## a-HfO₂ with a surface OH coverage of 6.7 per nm², reaction O-H* + HfCp(NMe2)3 → O-Hf(C5H5)(NMe2)2* + HNMe2 (HfCp(NMe2)3 = (cyclopentadienyl)tris(dimethylamido)hafnium) at a full inhibitor layer of 2,2,6,6-tetramethyl-3,5-heptanedione (enol) (bound by Hthd + OH* → C11H19O2* + H2O; 1.7 per nm²), 1.19 nm² cell, gas at 10 Pa
transition-state theory on optB88-vdW//r²SCAN+rVV10 results
remark: not checked against measurements; from a constrained structure, not a true saddle; one patch of a glass that a learned potential made; the final products' energy is unknown; with estimated vibrations
log10 of the net rate per site in s⁻¹ at 150 °C, ignoring competing reactions: -48.7
log10 of the net rate per site in s⁻¹ at 250 °C, ignoring competing reactions: -40.8
log10 of the net rate per site in s⁻¹ at 350 °C, ignoring competing reactions: -35.4

## clean (111) surface of copper, C atom (in C8H8O2Ru; bonded to 2 H and 2 C; one of 2 alike) of reacted tricarbonyl(1,3-cyclohexadiene)ruthenium (split into C8H8O2Ru (on Cu) and CO (on Cu)), coverage 1.14 per nm²
RPBE ΔSCF on r²SCAN+rVV10 geometries results
remark: not checked against measurements; other products may be lower; the hole is probably overscreened in this small cell; a charge-transfer final state, so the main line may lie higher
core-level C 1s binding-energy shift (relative to C bonded to 2 H and 2 C in gaseous Ru(chd)(CO)3, after adding the adsorbate-free surface's work function): -0.99 eV

## the reaction PO* → O* + P* on Rh(111)
rev-vdW-DF2 results
remark: this method missed its lab check
forward barrier E_a,fwd, referenced to the adsorbed reactant: 1.33 eV

## amorphous oxide of In and Ga in the atomic ratio 1:5, O atom (neighbours Ga at 1.82 Å (which has 3 O), Ga at 2.04 Å (5 O), In at 2.14 Å (5 O); 3.03 Å from the defect) at an O vacancy (charge +1; the missing O was bonded to 3 Ga; nearest metals Ga at 1.8 Å, Ga at 2.2 Å, Ga at 2.4 Å, Ga at 3.4 Å and Ga at 3.5 Å)
HSE06 on r²SCAN geometries results
remark: not checked against measurements; a learned potential made the glass; this form is never the stable one in HSE06
oxygen-17 isotropic hyperfine coupling (HFC): -31.2 MHz
¹⁷O HFC tensor principal value of least magnitude: -19.5 MHz
¹⁷O hyperfine principal value (intermediate in magnitude): -19.8 MHz
¹⁷O hyperfine principal value (largest in magnitude): -54.2 MHz

## 3-layer stack of InSe in AbbA CaaC AbbA stacking, sites lettered from the bottom, anions in capitals, in an applied vertical field D/ε0, positive upward, atoms held fixed, steps are vacuum above minus below, without the applied field's own drop
DFT-LDA results
remark: not checked against measurements
electrostatic potential jump at a displacement field of -2 V/nm: -4378.7 mV
electrostatic potential jump at a displacement field of -1 V/nm: -2190.6 mV
electrostatic potential jump at a displacement field of -0.4 V/nm: -876.2 mV
electrostatic potential jump at a displacement field of 0 V/nm: 0.0 mV
electrostatic potential jump at a displacement field of 0.4 V/nm: 876.2 mV
electrostatic potential jump at a displacement field of 1 V/nm: 2190.6 mV

## 3C-SiC (F-43m) containing 3.0×10²¹ cm⁻³ of substitutional Ge_C (6.25% of the C sublattice), periodic array of neutral dopants, at the undoped r2SCAN lattice, no spin-orbit coupling
TASK on r²SCAN geometries results
remark: not checked against measurements
mean energy of the Ge p level in the valence band (above the valence band edge): -0.71 eV
bottom of the Ge p level in the valence band (above the valence band edge): -1.11 eV
top of the Ge p level in the valence band (above the valence band edge): -0.28 eV
filling of the Ge p level in the valence band: 100 %
share on Ge of the Ge p level in the valence band: 31 %

## isolated Li⁰–Zn⁰ atom pair, lowest electronic state found, spin-unrestricted
scalar-relativistic r²SCAN results
spin-squared expectation value ⟨S²⟩ at 0.3 Å: 3.75
spin-squared expectation value ⟨S²⟩ at 0.35 Å: 3.75
spin-squared expectation value ⟨S²⟩ at 0.4 Å: 3.75
spin-squared expectation value ⟨S²⟩ at 0.45 Å: 3.75
spin-squared expectation value ⟨S²⟩ at 0.5 Å: 3.75
spin-squared expectation value ⟨S²⟩ at 0.6 Å: 0.76

## low-density a-InGaZnO₄ (ρ = 4.75 g/cm³), In atom (bonded to 6 O; 2.76 Å from the defect) at interstitial H (charge -1; as a hydroxyl; nearest metals Ga at 2.4 Å, In at 2.5 Å, In at 2.6 Å, In at 2.8 Å and Ga at 3.0 Å)
LAK on r²SCAN geometries results
remark: such values missed their lab check, which had only other elements; a learned potential made the glass; it may ionize in a larger cell; metals trap two of the electrons, and in HSE06 such forms are almost never as stable as charge +1
¹¹⁵In NQCC (C_Q): 222 MHz

## bare tungsten(110), reaction Zr(NMe2)4 → C8H23N4Zr* + H* (by C-H scission; Zr(NMe2)4 = tetrakis(dimethylamido)zirconium) at a full inhibitor layer of butanethiol (bound by BuSH → C4H9* + S* + ½ H2; 2.7 per nm²), less one molecule per cell,, 1.48 nm² cell, gas at 10 Pa
transition-state theory on r²SCAN+rVV10 results
remark: not checked against measurements; assumes that the H is carried off; from a constrained structure, not a true saddle; its electronic state is in doubt; other bonds change too; the top may be a constrained point on the way into the layer; with estimated vibrations
log10 of the net rate per site in s⁻¹ at 150 °C, ignoring competing reactions: 4.1
log10 of the net rate per site in s⁻¹ at 250 °C, ignoring competing reactions: 2.8
log10 of the net rate per site in s⁻¹ at 350 °C, ignoring competing reactions: 1.2

## Ir (iridium) in Fm-3m, #225, interstitial carbon paired with off-centre substitutional oxygen on the iridium site, 108-site supercell, 4.39 Å apart, sharing no host neighbours, C beside 6 Ir, O beside 3 Ir
PBEsol on rescaled r²SCAN geometries results
remark: not checked against measurements; may include binding to the vacancy beside O; the interaction reaches far, so further shells and periodic images may matter
E_bind (> 0 attractive, < 0 repulsive): 0.367 eV

## zinc blende Ge₀.₅Si₀.₅ in F-43m, #216, substitutional Pd impurity at the Ge site
HSE06 hybrid DFT results
zero-phonon line energy E_ZPL for capture of a hole by the defect with charge -1: 0.65 eV

## gaseous ReI2, name: rhenium diiodide
ωB97X-D3(BJ) results
Hirshfeld atomic charge of Re: 0.35 e
Hirshfeld net atomic charge on each iodine: -0.17 e
spin population (Hirshfeld) of the rhenium atom: 4.50
Hirshfeld N_α − N_β for each I atom: 0.25

## SiH₂SiH₂/CoSi(100) with mixed Co/Si termination
rev-vdW-DF2 results
net charge of the adsorbed species by Bader analysis: 0.19 e
adsorption-induced work function shift Δφ for a surface area of 1.17 nm² per adsorbate: -0.12 eV
upper end of the adsorbate's harmonic vibrational spectrum: 2093 cm⁻¹

## gas-phase EI fragmentation RuBr(CO)₂ + e⁻ → [Ru(CO)₂]⁺ + Br + 2e⁻
r²SCAN-D4//ωB97X-D3(BJ) results
remark: not checked against measurements
thermodynamic threshold (T = 0 K): 11.19 eV

## non-crystalline In–Ga–Zn oxide with [In]:[Ga]:[Zn] = 1:1:4, O atom (bonded to 1 In and 3 Zn at 1.97 to 2.12 Å), defect-free, quenched sample 3
LAK on r²SCAN geometries results
remark: such values missed their lab check; a learned potential made the glass
oxygen-17 quadrupolar coupling C_Q: 1.99 MHz

## N₂H₄* + F* → NH₂NH* + HF* on Ru(0001)
rev-vdW-DF2 results
remark: this method missed its lab check; a lower minimum lies just before the saddle
activation barrier from reactants adsorbed at infinite separation: 0.41 eV